Calculated properties

[harmonic transition-state theory on rev-vdW-DF2] CH3CH(CH3)OH* dissociation into CH3C(CH3)OH* + H* on the Rh(111) surface at an acac coverage of 1.9 nm⁻², 1.57 nm² cell, acac: acetylacetonate (remark: this method missed its lab check on clean surfaces' barriers; the barrier may be too high, as the path starts above the reactants' lowest state; may be too fast, as any rise to the separated fragments isn't counted): log₁₀ of the forward rate constant kf (s⁻¹) at 200 °C = 2.2, log₁₀ of the forward rate constant kf (s⁻¹) at 300 °C = 4.1, log₁₀ of the forward rate constant kf (s⁻¹) at 400 °C = 5.4
[harmonic transition-state theory on optB88-vdW//rev-vdW-DF2] the reaction Mo((CH3)3CN)2Cl2* → Mo(CH3C(CH2)(CH3)N)((CH3)3CN)Cl2* + H* on Mo(110) precovered with 2.3 (CH3)3CN per nm², 1.75 nm² cell (remark: the same calculation in rev-vdW-DF2 missed its lab check on clean surfaces' barriers; it may split as it lands; may be too fast, as any rise to the separated fragments isn't counted): log₁₀ of the forward rate constant kf (s⁻¹) at 200 °C = 6.8, log₁₀ of the forward rate constant kf (s⁻¹) at 300 °C = 8.0, log₁₀ of the forward rate constant kf (s⁻¹) at 400 °C = 8.8
[harmonic transition-state theory on RPBE//rev-vdW-DF2] reaction Ir(CH2CHCHCH2)(Cp)* → Ir(CH2CHCCH2)(Cp)* + H* on Ir(211) precovered with 7.7 CO per nm², 1.82 nm² of surface per periodic cell (remark: may be too fast, as any rise to the separated fragments isn't counted; the reactant is unbound in this method, so this means little): log₁₀ of the forward rate constant kf (s⁻¹) at 200 °C = 5.9, log₁₀ of the forward rate constant kf (s⁻¹) at 300 °C = 7.3, log₁₀ of the forward rate constant kf (s⁻¹) at 400 °C = 8.2
[harmonic transition-state theory on rev-vdW-DF2] the reaction NH3* → NH2* + H* on Ru(0001) precovered with 1.9 (MeCp) per nm², 1.59 nm² cell (remark: this method missed its lab check on clean surfaces' barriers): log₁₀ of the forward rate constant kf (s⁻¹) at 200 °C = 3.9, log₁₀ of the forward rate constant kf (s⁻¹) at 300 °C = 5.4, log₁₀ of the forward rate constant kf (s⁻¹) at 400 °C = 6.5, log₁₀(k_−1/s⁻¹), reverse step, per site with θ = 1 for each reacting adsorbate, T = 300 °C = 1.9